Calculated properties

Q: What does BEEF-vdW give for ordered In$_{0.4}$Ga$_{0.6}$As$_{0.8}$Sb$_{0.2}$ [R3m, No. 160]?
A: The volume is 27.9 Å³/atom.

Q: What does SevenNet-l3i5 (machine-learned potential) give for O$_{8}$Pt$_{3}$ [R$\bar{3}$, No. 148]?
A: The bulk modulus is 168 GPa.

Task: estimate the LDA result for Ca8SnGeP2 [I4/mmm] (at 1 GPa).
Answer: density of states within about 0.4 eV of the Fermi level 0.388 states/eV per atom

Q: What does PBEsol give for HgAsAlSeTe3 [P1] (remark: doubtful)?
A: The static dielectric constant is 22.7.

Task: estimate the HSE06 result for Ge$_{2}$Li$_{3}$Rh$_{6}$Si [Immm, No. 71].
Answer: longitudinal speed of sound in a polycrystal 6.190 km/s, transverse speed of sound in a polycrystal 3.522 km/s and elastic Debye temperature 506.6 K

Task: estimate the PBEsol result for AgCsTe [P$\bar{6}$m2, No. 187] (remark: doubtful).
Answer: static dielectric constant 11.6

Task: estimate the HISS+SOC result for rock salt CHf.
Answer: volume 12.4 Å³/atom

Q: What does PBEsol give for Ta5W [P-3m1]?
A: The density of states within about 0.2 eV of the Fermi level is 1.118 states/eV per atom.

Q: What does PBEsol give for LiPbSb [P4/nmm]?
A: The volume is 25.0 Å³/atom.

Task: estimate the r2SCAN-L result for MgLa2YN [P4/mmm] (on the lattice of MgLa2InN).
Answer: density of states within about 0.2 eV of the Fermi level 1.134 states/eV per atom

Task: estimate the r2SCAN result for TiNi5Sb [P4/mmm].
Answer: phonon-limited resistivity at 300 K 71.9 μΩ cm

Q: What does r2SCAN give for In$_{6}$NP$_{5}$ [P3m1, No. 156]?
A: The formation energy is -0.23 eV/atom.

Task: estimate the HSE06 result for NNiZr$_{3}$ [Cmcm, No. 63].
Answer: density of states within about 0.2 eV of the Fermi level 0.368 states/eV per atom

Q: What does HSE06 give for CsAuZnSe2 [Cmme]?
A: The calculated band gap is 2.73 eV.

Q: What does PET-OMat-S (machine-learned potential) give for Au$_{4}$NbV$_{3}$ [I4/mmm, No. 139]?
A: The formation energy is 0.02 eV/atom.

Q: What does r2SCAN give for Co$_{6}$Ga$_{3}$NbTa$_{2}$ [Immm, No. 71]?
A: The net magnetic moment is 0.50 μB/atom.